Calculated properties

orthorhombic TiGeSi (space group F222, #22) by LDA → computed band gap 0.00 eV